First-principles data

r2SCAN+rVV10 run on freestanding (101)-oriented ZrO₂ thin film 8 cation layers thick, cut from the ferroelectric orthorhombic Pca2_1 phase, polar axis [001], substitutions of 2 Cl for one O, 1 per side per 37 Å², surfaces named by the polarization before relaxation (remark: not checked against measurements; the film left that phase as it relaxed, and what it became depends on the search) finished: change from the bulk in the spacing between cation layers 7 and 8 (counted from the polarization's positive face) = -16.0 %